DFT (PBE) gives ScTaB2 (space group Pmn21) an average DOS within approximately ±0.2 eV of the Fermi level of 0.511 states/eV per atom.
DFT (PBE) predicts that the (001) tetragonal tungsten disilicide surface (11.8 Å film) has an average DOS within approximately ±0.2 eV of the Fermi level of 0.528 states/eV per atom.
DFT (PBE) gives the (010) RhPtO4 surface (space group Cmmm) (9.6 Å film) an average DOS within approximately ±0.2 eV of the Fermi level of 0.580 states/eV per atom.
WC gives the (001) surface of FeS (space group Pnma) (8.4 Å film) (remark: doubtful) an average DOS within approximately ±0.2 eV of the Fermi level of 1.013 states/eV per atom.
DFT-LDA gives the (110) MnRhP4 surface (space group P2/m) (9.7 Å film) an average DOS within approximately ±0.2 eV of the Fermi level of 0.528 states/eV per atom, a spin polarization near the Fermi level of -12.21 % and a max. atomic spin moment ms of 0.397 Bohr magnetons.
DFT (PBE) predicts that the (010) TiTaNbC3 surface (space group Imm2) (6.6 Å film) has an average DOS within approximately ±0.2 eV of the Fermi level of 0.240 states/eV per atom.
DFT (PBEsol) gives a film with its surfaces parallel to the (0001) planes of Fe3Co2 (about 8 Å thick ({111} on the underlying cubic axes), with Pd for the outermost Co) an average DOS within approximately ±0.2 eV of the Fermi level of 1.005 states/eV per atom, a spin polarization near the Fermi level of -77.80 % and a max. atomic spin moment ms of 2.873 Bohr magnetons.
PW91 gives the (111) surface of Co (space group Fm-3m) (6.0 Å film) an average DOS within approximately ±0.2 eV of the Fermi level of 1.252 states/eV per atom, a spin polarization near the Fermi level of -76.91 % and a max. atomic spin moment ms of 1.770 Bohr magnetons.
PBEsol+SOC gives B2 HfRu (space group Pm-3m) an average DOS within approximately ±0.2 eV of the Fermi level of 0.242 states/eV per atom and a ⟨vF⟩ of 6.958 10⁵ m/s.
revPBE gives NbAlMo (space group P3m1) an average DOS within approximately ±0.2 eV of the Fermi level of 0.543 states/eV per atom and a ⟨vF⟩ of 4.067 10⁵ m/s.
r2SCAN meta-GGA gives SnSi5C2 (space group Cm) an average DOS within approximately ±0.2 eV of the Fermi level of 0.056 states/eV per atom.
DFT-LDA gives ordered PtS0.5Se1.5 (space group Pm) an average DOS within approximately ±0.2 eV of the Fermi level of 0.203 states/eV per atom.
DFT (PBEsol) predicts that the (100) TiNbO4 surface (space group Cmmm) (13.2 Å film) has an average DOS within approximately ±0.2 eV of the Fermi level of 0.495 states/eV per atom.
RPBE gives the (100) C54 titanium digermanide surface (5.1 Å film) an average DOS within approximately ±0.2 eV of the Fermi level of 0.489 states/eV per atom.
DFT (PBEsol) gives the (10-10) Hf2CN surface (space group P-3m1) (5.5 Å film) an average DOS within approximately ±0.2 eV of the Fermi level of 0.754 states/eV per atom.
RPBE predicts that an ultrathin sheet of VSSe (space group P3m1) (1 layer) (remark: doubtful) has an average DOS within approximately ±0.2 eV of the Fermi level of 0.866 states/eV per atom.
DFT (PBEsol) gives PdPb2 (space group I4/mcm) an average DOS within approximately ±0.2 eV of the Fermi level of 0.484 states/eV per atom.
DFT (PBE) predicts that the (100) distrontium cuprate surface (space group Immm) (5.3 Å film) has an average DOS within approximately ±0.2 eV of the Fermi level of 0.453 states/eV per atom.
r2SCAN meta-GGA predicts that the (0001) dhcp aluminum surface (16.5 Å film) has an average DOS within approximately ±0.2 eV of the Fermi level of 0.400 states/eV per atom.
optB88-vdW predicts that B1 zirconium nitride has an average DOS within approximately ±0.2 eV of the Fermi level of 0.333 states/eV per atom and a ⟨vF⟩ of 10.25 10⁵ m/s.
AM05 gives the (110) CoAuCuIn surface (space group F-43m) (6.4 Å film) an average DOS within approximately ±0.2 eV of the Fermi level of 1.124 states/eV per atom.
DFT (PBEsol) gives the (100) Cu2NiSn surface (space group Pmmn) (8.6 Å film) an average DOS within approximately ±0.2 eV of the Fermi level of 0.491 states/eV per atom.
DFT (PBEsol) predicts that a film with its surfaces parallel to the (001) planes of barium monosilicide (about 10 Å thick, with Ca for the outermost Ba) has an average DOS within approximately ±0.2 eV of the Fermi level of 0.743 states/eV per atom.
WC predicts that a (11-20) film of TaN (about 7 Å thick, with W for the outermost Ta) has an average DOS within approximately ±0.2 eV of the Fermi level of 0.508 states/eV per atom.